First-principles data

ZrNb2WSe8 (Pmm2) (on the lattice of VNb2WSe8) was studied in r²SCAN+D3(BJ), where its calculated VBM–CBM gap equals 0.00 eV.

ilmenite-type LiNbO₃ (R-3) (uniaxially strained by +2.25% along [1-100], zero transverse strain) was studied in mBEEF (remark: doubtful), where its direction-averaged hole mass mh (harmonic mean) equals 1.919 m_e.